Calculated properties

Calculations on RuPd4NiSi3 [Amm2, No. 38] with HISS yield a DOS within ~0.2 eV of EF of 0.291 states/eV per atom.
With r²SCAN+rVV10, we obtain for Ti5Co6Cu [Immm, No. 71] an E_form of -0.25 eV atom⁻¹.
Calculations on C4H8N10O8 [P-1] (at 1 GPa) with r²SCAN+D3(BJ) (remark: doubtful) yield an electron effective mass m* of 4.13 m_0.
Calculations on Ge2N2O [Cmc2_1, No. 36] with GGA-PBEsol yield a frequency of the lowest Γ-point optical mode (negative values denote imaginary frequencies) of 135.2 cm^-1, a mean electronic dielectric constant ε∞ of 4.105 and a static refractive index n(0) averaged over directions of 2.026. As measured, Ge2N2O (phase not stated) has a refractive index of 1.8 (film, GeO2 layer nitrided by long ammonia anneal).
With LDA, we obtain for L12 FePt3 ((001) biaxial strain, ε∥ = +1.6%, ε⊥ = 0) (remark: not the ground state) a theoretical VBM–CBM gap of 0.00 eV.
Calculations on BaSrZr3O8 [Cm, No. 8] with MACE-MPA-0 (machine-learned potential) yield a volume per atom of 16.6 Å^3/atom.
With rev-vdW-DF2, we obtain for MgCd2SnS4 [Imm2] an E_form of -0.52 eV atom⁻¹.
Calculations on CsPbBr3 [P4/mbm] (-2% uniaxial strain along [100]) with r²SCANh yield a theoretical lowest direct bandgap of 2.686 eV.
With GGA-PBEsol, we obtain for MgMnCu2N [P4/mmm, No. 123] a DOS within ~0.4 eV of EF of 0.396 states/eV per atom and a max. atomic spin moment ms of 2.418 Bohr magnetons.
With r²SCAN, we obtain for Fe2PtNiSi4 [Amm2, No. 38] a volume per atom of 12.2 Å^3/atom.
Calculations on MgZrGa6 [Cm, No. 8] with r²SCAN yield a volume per atom of 17.2 Å^3/atom.
Calculations on Ni2SSe2 [R-3m, No. 166] (at 1.5 gigapascals) with LDA yield a volume per atom of 15.1 Å^3/atom.
Calculations on SiGeO4 [I-4, No. 82] (shear strain of +3.6% between the [100] and [001] directions) with HSEsol (remark: doubtful) yield a hole effective mass (harmonic mean over directions) of 5.602 m_0.
Calculations on ZrAu3 [Pmmn, No. 59] with r²SCAN yield a volume per atom of 18.3 Å^3/atom.
Calculations on Nb2Co3Al [P4/mmm, No. 123] ((110) biaxial strain, ε = +1.5%) with OFR2 yield a DOS within ~0.2 eV of EF of 0.870 states/eV per atom.
Calculations on TaMo3 [Immm, No. 71] (uniaxially strained by +2% along [001]) with LDA yield a DOS within ~0.2 eV of EF of 0.494 states/eV per atom and an avg. Fermi velocity vF of 7.216 10⁵ m/s.
Calculations on Y5NbZn6 [Immm, No. 71] with r²SCAN+D3(BJ) yield a DOS within ~0.4 eV of EF of 0.734 states/eV per atom.
Calculations on C2H4N2S2 [P2_1/c, No. 14] with rVV10 yield a theoretical lowest direct bandgap of 2.041 eV.
With r²SCAN, we obtain for Ni8AuInSn2 [P3m1, No. 156] (at 16 gigapascals) a DOS within ~0.4 eV of EF of 0.696 states/eV per atom.
Calculations on Ta3Pd [Cmmm, No. 65] (at 4 gigapascals) with SCAN yield a theoretical VBM–CBM gap of 0.00 eV.
Calculations on C6H8N2O2 [P2_1/c, No. 14] (at 1 gigapascals) with HSE12s yield a theoretical lowest direct bandgap of 3.307 eV.
Calculations on Sn3PbTe4 [Pm-3m] (at 6 GPa) with M08-HX yield a theoretical lowest direct bandgap of 2.249 eV.
With HSE, we obtain for AuPF6 [Fm-3m] a theoretical lowest direct bandgap of 3.258 eV.
With HSE, we obtain for rock-salt neptunium monophosphide a theoretical VBM–CBM gap of 0.00 eV.